Crystal  Space group  System  Theory  Result
Ca₂MgHf₉N₃  P3̄m1  -  GGA-PBEsol  DOS within ~0.4 eV of E_F 0.679 states/eV per atom; E_mix (ref. MgHf₃N and CaHf₃N, both Pm3̄m) 16.14 meV per atom
RhGe₄ (101̄0) surface  P3₁21  d_slab = 14.3 Å  r2SCAN+rVV10  E_surf 1.30 J/m²
ordered Ta₀.₈Nb₀.₂C  I4/m  -  GGA-PBEsol  mean atomic volume 11.0 Å³ per atom
Ti₂PdCu₂Zn₂  R3̄m  -  GGA-PBEsol  formation energy from the elements -0.24 eV/atom